| compound | symmetry | system | functional | remark | residual resistivity [μΩ cm] | residual resistivity per defect concentration [μΩ cm per % of sites] |
|---|---|---|---|---|---|---|
| tetragonal copper dialuminide (CuAl2) | I4/mcm | C atoms randomly occupying interstitial sites, concentration of 2.9 per 100 host sites, no thermal vibrations, isotropic average | r²SCAN + Kubo-Greenwood on PBEsol geometries | not checked against measurements | 27.5 | 9.6 |
| orthorhombic titanium disilicide (TiSi2) | Fddd | randomly distributed Si_Ti substitutional defects, concentration 19% on the titanium sublattice, 6.2 per 100 sites overall, frozen ions, orientationally averaged | LDA + Kubo-Greenwood on PBEsol geometries | not checked against measurements; many defects may have changed form on relaxing | 103 | 17 |
| RuAl | Pm-3m | randomly placed Al atoms on Ru sites, 6.1 per 100 lattice sites, or 12% of the Ru sites, atoms at rest, averaged over directions | r²SCAN + Kubo-Greenwood on PBEsol geometries | not checked against measurements | 57.0 | 9.3 |
| cubic nickel disilicide (NiSi2) | Fm-3m | randomly distributed Si_Ni substitutional defects, concentration 9% on the nickel sublattice, 2.9 per 100 sites overall, frozen ions, orientationally averaged | r²SCAN + Kubo-Greenwood on PBEsol geometries | not checked against measurements | 46.8 | 16 |
| Pd2Si | P-62m | randomly placed Pd vacancies, 12.2 per 100 lattice sites, or 18% of the Pd sites, atoms at rest, averaged over directions | LDA + Kubo-Greenwood on PBEsol geometries | not checked against measurements; part may come from the host's own distortion; a cell changed shape, which a film might not allow | 58.1 | 4.8 |
| RhAl | Pm-3m | randomly placed Ru atoms on Rh sites, 11.8 per 100 lattice sites, or 24% of the Rh sites, atoms at rest, averaged over directions | LDA + Kubo-Greenwood on PBEsol geometries | not checked against measurements; over 15% unsure, as the sampled cells differ; the extrapolation to zero broadening is over 20% unsure | 8.9 | 0.75 |